DFT results

Sc3Te in Pnma by r2SCAN → maximum spin moment within an atomic sphere 0.22 μB, mean spin-splitting energy over the uppermost 1 eV of the occupied bands 0.028 eV, average spin splitting in the lowest 1 eV of unoccupied states 0.026 eV, E(best non-AM order) − E(best AM order) 7.4 meV per magnetic atom
orthorhombic FeRbF3 in Cmmm by r2SCAN+U → maximum spin moment within an atomic sphere 3.49 μB; vs measured: FeRbF3 (Pm-3m): ordered moment = 4.6 μB (for Fe)